First-principles data

Zr2CoRu (P4/mmm) was studied in r2SCAN, where its ⟨V_Bader⟩(Zr) equals 13.8 Å³, its ⟨V_Bader⟩(Co) equals 17.8 Å³ and its ⟨V_Bader⟩(Ru) equals 22.6 Å³.
LiTlCdBr4 (P21/m) was studied in r²SCAN+rVV10, where its ⟨V_Bader⟩(Li) equals 3.7 Å³, its ⟨V_Bader⟩(Tl) equals 32.0 Å³, its ⟨V_Bader⟩(Cd) equals 19.2 Å³ and its ⟨V_Bader⟩(Br) equals 37.1 Å³.
Within r2SCAN, BaMgAg2 (R-3m) is found to have a ⟨V_Bader⟩(Ba) of 32.1 Å³, a ⟨V_Bader⟩(Mg) of 11.1 Å³ and a ⟨V_Bader⟩(Ag) of 35.7 Å³.
NaCdCrCl6 (P-31c) was studied in r²SCAN+U+rVV10, where its ⟨V_Bader⟩(Na) equals 9.3 Å³, its ⟨V_Bader⟩(Cd) equals 15.8 Å³, its ⟨V_Bader⟩(Cr) equals 9.1 Å³ and its ⟨V_Bader⟩(Cl) equals 29.4 Å³.
Within r2SCAN, ScRhZn2 (I4/mmm) is found to have a ⟨V_Bader⟩(Sc) of 10.1 Å³, a ⟨V_Bader⟩(Rh) of 20.5 Å³ and a ⟨V_Bader⟩(Zn) of 15.0 Å³.
Within r2SCAN, ZrRhIrIn (F-43m) is found to have a ⟨V_Bader⟩(Zr) of 12.5 Å³, a ⟨V_Bader⟩(Rh) of 18.6 Å³, a ⟨V_Bader⟩(Ir) of 22.1 Å³ and a ⟨V_Bader⟩(In) of 15.2 Å³.
Within r²SCAN+rVV10, C16H16Au2Cl4CuN10 (C2/m) is found to have a ⟨V_Bader⟩(Cu) of 9.3 Å³, a ⟨V_Bader⟩(Au) of 19.9 Å³, a ⟨V_Bader⟩(C) of 10.4 Å³, a ⟨V_Bader⟩(N) of 19.4 Å³, a ⟨V_Bader⟩(H) of 6.3 Å³ and a ⟨V_Bader⟩(Cl) of 32.2 Å³.
TiPd12Ag3 (P4/mmm) was studied in r2SCAN, where its ⟨V_Bader⟩(Ti) equals 9.4 Å³, its ⟨V_Bader⟩(Pd) equals 15.9 Å³ and its ⟨V_Bader⟩(Ag) equals 15.0 Å³.